DFT results

With DFT-r2SCAN, we obtain for orthorhombic CaYPtGa [#38] a spectral width of the hyperbolic regime of 0.00 eV and a ⟨ε2^inter⟩ (800–2500 nm) of 42.
With r2SCAN+U, we obtain for trigonal NiPt2O6 [#162] a spectral width of the hyperbolic regime of 0.09 eV and a ⟨ε2^inter⟩ (800–2500 nm) of 9.0.
Calculations on tetragonal Mg4Pd [#88] with DFT-r2SCAN yield a spectral width of the hyperbolic regime of 0.00 eV and a ⟨ε2^inter⟩ (800–2500 nm) of 65.
With DFT-r2SCAN, we obtain for Zr3Co2Au3 [P-62m] a spectral width of the hyperbolic regime of 0.00 eV and a ⟨ε2^inter⟩ (800–2500 nm) of 39.